Within HSE06, orthorhombic Pt10SnPb in Pmmm, #47 ((1,1) superlattice) is found to have a calculated band gap of 0.00 eV.

TaVPd in P4mm (1 + 1 superlattice) was studied in LDA (remark: doubtful: it includes the strain energy of another functional's geometry), where its energy of formation equals -0.18 eV/atom.

Within HSE06, orthorhombic MgGeSbAs in I2_12_12_1, #24 ((1,1) superlattice) is found to have a hole mass (harmonic mean over directions) of 0.167 m_e.

orthorhombic Cs2BaSrSb2 in Pccm, #49 ((1,1) superlattice) was studied in PET-OMAD-S (machine-learned potential), where its volume equals 48.4 Å³/atom.

tetragonal Nb2Ni3 in P4/nmm, #129 was studied in r2SCAN, where its density of states within about 0.4 eV of the Fermi level equals 0.608 states/eV per atom.

Within r2SCAN, monoclinic ZrTaNbN in P2_1/m, #11 ((2,2) superlattice) is found to have an energy of formation of -0.96 eV/atom.

triclinic Cd3Hg3S4Se2 in P1, #1 ((1,1) superlattice) was studied in TASK, where its mean electron mass equals 0.10 m_e.

Within LDA, tetragonal CeZrS4 in P4/mmm, #123 ((1,1) superlattice) is found to have a reflectance at 589 nm of 38.47 %, a refractive index at 589 nm of 2.978, an extinction coefficient at 589 nm of 1.880, a refractive index at 193 nm of 1.793 and an extinction coefficient at 193 nm of 2.023.

monoclinic Ba2Sr2SbBiO in Cm, #8 ((2,2) superlattice) was studied in MACE-MPA-0 (machine-learned potential), where its bulk modulus equals 32 GPa.

Cs2Al2BiAsH2 in P3m1 (1 + 1 superlattice) was studied in PBEsol, where its energy of formation equals -0.33 eV/atom.

tetragonal Ni2Al in I4/mcm, #140 was studied in HSE06, where its energy of formation equals -0.22 eV/atom.

Within r2SCAN, tetragonal Ba4ZnCd in P4/nmm, #129 ((2,2) superlattice) is found to have a density of states within about 0.4 eV of the Fermi level of 0.950 states/eV per atom.

tetragonal Mg2YSi2 in I4/mmm, #139 was studied in r2SCAN, where its density of states within about 0.4 eV of the Fermi level equals 0.395 states/eV per atom.

Within PBEsol, hexagonal YAuO2 in P6_3/mmc, #194 is found to have a calculated band gap of 2.62 eV.

Within LDA, hexagonal Zr6MnInBi in P-6, #174 is found to have a calculated band gap of 0.00 eV.

Within PBEsol, orthorhombic Hf2Zr2C3S in Cmmm, #65 ((1,1) superlattice) is found to have an energy of formation of -1.11 eV/atom.